DFT results

BiInSe3 (010) (Pnma), 4.1 Å film; r²SCAN; conduction band minimum below the vacuum level: 4.33 eV
ordered Hf0.8Zr0.2Se1.6Te0.4, ultrathin sheet; HSE06; conduction band minimum below the vacuum level: 4.82 eV